## orthorhombic ScCoIr2B2 (Cccm)
PET-OMat-S (machine-learned potential) results
polycrystalline shear modulus in the Voigt-Reuss-Hill approximation: 109.7 GPa
VRH Young's modulus: 286.0 GPa
maximum phonon frequency at Γ (simulation cell): 806.5 cm⁻¹
Poisson's ratio (Voigt–Reuss–Hill average): 0.303
v_L (polycrystal): 5.805 km s⁻¹
polycrystalline transverse sound velocity: 3.084 km s⁻¹

## monoclinic Zr2NbTiSi4 (Pm)
MACE-MPA-0 (machine-learned potential) results
polycrystalline shear modulus in the Voigt-Reuss-Hill approximation: 99.01 GPa
VRH Young's modulus: 246.4 GPa
Poisson's ratio (Voigt–Reuss–Hill average): 0.244
v_L (polycrystal): 7.291 km s⁻¹
polycrystalline transverse sound velocity: 4.242 km s⁻¹
Θ_D (elastic): 551.1 K

## orthorhombic Hf3Ga5 (Pmmm)
PET-MAD-S 1.6 (machine-learned potential) results
polycrystalline shear modulus in the Voigt-Reuss-Hill approximation: 52.05 GPa
VRH Young's modulus: 132.1 GPa
Poisson's ratio (Voigt–Reuss–Hill average): 0.269
v_L (polycrystal): 3.962 km s⁻¹
polycrystalline transverse sound velocity: 2.228 km s⁻¹
Θ_D (elastic): 284.3 K

## orthorhombic LaAuTe2 (Pnnm)
GGA-PBEsol results
polycrystalline shear modulus in the Voigt-Reuss-Hill approximation: 8.80 GPa
VRH Young's modulus: 24.17 GPa
Poisson's ratio (Voigt–Reuss–Hill average): 0.373
v_L (polycrystal): 2.414 km s⁻¹
polycrystalline transverse sound velocity: 1.086 km s⁻¹

## monoclinic Ca3ZnO4 (Pm)
rigid-ion Morse (force field) results
polycrystalline shear modulus in the Voigt-Reuss-Hill approximation: 19.87 GPa
VRH Young's modulus: 55.50 GPa
Poisson's ratio (Voigt–Reuss–Hill average): 0.397
v_L (polycrystal): 5.891 km s⁻¹
polycrystalline transverse sound velocity: 2.440 km s⁻¹
Θ_D (elastic): 329.5 K

## NbNi2Si2 (I4/mmm)
PET-OMat-S (machine-learned potential) results
polycrystalline shear modulus in the Voigt-Reuss-Hill approximation: 76.69 GPa
VRH Young's modulus: 202.8 GPa
C11: 254.7 GPa
C12: 150.6 GPa
C13: 154.4 GPa
C33: 282.8 GPa

## trigonal Sr2YS3 (P-3m1)
PET-OMat-S (machine-learned potential) results
polycrystalline shear modulus in the Voigt-Reuss-Hill approximation: 38.92 GPa
VRH Young's modulus: 96.19 GPa
C11: 108.3 GPa
C12: 30.23 GPa
C13: 41.57 GPa
C33: 103.0 GPa

## orthorhombic CsCaBr2Cl (Cmmm)
GGA-PBEsol results
polycrystalline shear modulus in the Voigt-Reuss-Hill approximation: 11.61 GPa
VRH Young's modulus: 29.74 GPa
maximum phonon frequency at Γ (simulation cell): 255.1 cm⁻¹
CsCaCl3–CsCaBr3 mixing energy (P4/mbm endmembers as reference): 0.981 meV per atom
Poisson's ratio (Voigt–Reuss–Hill average): 0.281
v_L (polycrystal): 3.247 km s⁻¹

## SrPt3O6 (Cmmm)
r²SCAN results
polycrystalline shear modulus in the Voigt-Reuss-Hill approximation: 63.07 GPa
VRH Young's modulus: 171.3 GPa
Poisson's ratio (Voigt–Reuss–Hill average): 0.358
v_L (polycrystal): 5.274 km s⁻¹
polycrystalline transverse sound velocity: 2.480 km s⁻¹
Θ_D (elastic): 358.6 K

## orthorhombic Sc2Ni2Sn (Immm)
PET-OMat-S (machine-learned potential) results
polycrystalline shear modulus in the Voigt-Reuss-Hill approximation: 33.10 GPa
VRH Young's modulus: 89.88 GPa
Poisson's ratio (Voigt–Reuss–Hill average): 0.358
v_L (polycrystal): 4.897 km s⁻¹
polycrystalline transverse sound velocity: 2.306 km s⁻¹
Θ_D (elastic): 298.2 K

## Cs3KS2 (P-4m2)
PET-OMAD-S (machine-learned potential) results
polycrystalline shear modulus in the Voigt-Reuss-Hill approximation: 3.49 GPa
VRH Young's modulus: 9.84 GPa
C11: 22.53 GPa
C12: 18.02 GPa
C13: 13.42 GPa
C33: 28.42 GPa

## orthorhombic Ba4ZnCd (Cmmm)
PET-OMat-S (machine-learned potential) results
polycrystalline shear modulus in the Voigt-Reuss-Hill approximation: 8.73 GPa
VRH Young's modulus: 21.62 GPa
Poisson's ratio (Voigt–Reuss–Hill average): 0.238
v_L (polycrystal): 2.404 km s⁻¹
polycrystalline transverse sound velocity: 1.409 km s⁻¹
Θ_D (elastic): 130.0 K

## Ag3In2Ge (P6/mmm)
MACE-MPA-0 (machine-learned potential) results
polycrystalline shear modulus in the Voigt-Reuss-Hill approximation: 15.84 GPa
VRH Young's modulus: 43.06 GPa
C11: 86.08 GPa
C12: 48.18 GPa
C13: 33.61 GPa
C33: 65.28 GPa

## Ta3NbCN3 (Pm)
PET-OMAD-S (machine-learned potential) results
polycrystalline shear modulus in the Voigt-Reuss-Hill approximation: 190.1 GPa
VRH Young's modulus: 471.3 GPa
Poisson's ratio (Voigt–Reuss–Hill average): 0.240
v_L (polycrystal): 6.470 km s⁻¹
polycrystalline transverse sound velocity: 3.784 km s⁻¹
Θ_D (elastic): 565.4 K

## tetragonal Ta2W2Cu (I4/mmm)
EAM (force field) results
polycrystalline shear modulus in the Voigt-Reuss-Hill approximation: 87.00 GPa
VRH Young's modulus: 225.7 GPa
C11: 286.9 GPa
C12: 148.9 GPa
C13: 141.7 GPa
C33: 237.3 GPa

## triclinic Ag8SnGe3 (P1)
SevenNet-l3i5 (machine-learned potential) results
polycrystalline shear modulus in the Voigt-Reuss-Hill approximation: 6.54 GPa
VRH Young's modulus: 19.08 GPa
maximum phonon frequency at Γ (simulation cell): 128.2 cm⁻¹
Ag2Sn–Ag2Ge mixing energy (C2/m endmembers as reference): 0.450 meV per atom
Poisson's ratio (Voigt–Reuss–Hill average): 0.460
v_L (polycrystal): 3.154 km s⁻¹

## monoclinic Ag2Al2STe2Se (C2)
PET-OMAD-S (machine-learned potential) results
polycrystalline shear modulus in the Voigt-Reuss-Hill approximation: 16.82 GPa
VRH Young's modulus: 44.44 GPa
maximum phonon frequency at Γ (simulation cell): 390.8 cm⁻¹
Ag2Al2STe3–Ag2Al2SSe3 mixing energy (C2 endmembers as reference): 10.45 meV per atom
Poisson's ratio (Voigt–Reuss–Hill average): 0.321
v_L (polycrystal): 3.523 km s⁻¹

## Ba2AuAl2 (R-3m)
MACE-MPA-0 (machine-learned potential) results
polycrystalline shear modulus in the Voigt-Reuss-Hill approximation: 6.22 GPa
VRH Young's modulus: 16.85 GPa
C11: 62.89 GPa
C12: 23.55 GPa
C13: 4.47 GPa
C33: 19.77 GPa

## Zn3S2Te (I-4m2)
DFT-LDA results
polycrystalline shear modulus in the Voigt-Reuss-Hill approximation: 29.48 GPa
VRH Young's modulus: 79.15 GPa
C11: 132.0 GPa
C12: 47.60 GPa
C13: 71.53 GPa

## trigonal Sr2CdP2 (P3m1)
GGA-PBEsol results
polycrystalline shear modulus in the Voigt-Reuss-Hill approximation: 22.49 GPa
VRH Young's modulus: 56.53 GPa
C11: 89.22 GPa
C12: 32.21 GPa
C13: 25.64 GPa

## orthorhombic IrPtAl2 (Pmmm)
MACE-MPA-0 (machine-learned potential) results
polycrystalline shear modulus in the Voigt-Reuss-Hill approximation: 75.34 GPa
VRH Young's modulus: 204.7 GPa
Poisson's ratio (Voigt–Reuss–Hill average): 0.359
v_L (polycrystal): 5.152 km s⁻¹
polycrystalline transverse sound velocity: 2.418 km s⁻¹
Θ_D (elastic): 334.5 K

## triclinic MgBeCu2F8 (P-1)
GGA-PBEsol results
polycrystalline shear modulus in the Voigt-Reuss-Hill approximation: 39.04 GPa
VRH Young's modulus: 101.3 GPa
maximum phonon frequency at Γ (simulation cell): 608.7 cm⁻¹
highest spin moment of any atom: 0.764 μ_B
Poisson's ratio (Voigt–Reuss–Hill average): 0.298
v_L (polycrystal): 5.668 km s⁻¹

## monoclinic Cs2Rb2HFBr2 (P2/m)
GGA-PBEsol results
polycrystalline shear modulus in the Voigt-Reuss-Hill approximation: 6.66 GPa
VRH Young's modulus: 17.10 GPa
maximum phonon frequency at Γ (simulation cell): 580.9 cm⁻¹
Poisson's ratio (Voigt–Reuss–Hill average): 0.283
v_L (polycrystal): 2.426 km s⁻¹
polycrystalline transverse sound velocity: 1.333 km s⁻¹

## Au7Cu (Fm-3m)
EAM (force field) results
polycrystalline shear modulus in the Voigt-Reuss-Hill approximation: 32.49 GPa
VRH Young's modulus: 91.47 GPa
C11: 188.5 GPa
C12: 153.9 GPa
C44: 49.48 GPa
Poisson's ratio (Voigt–Reuss–Hill average): 0.408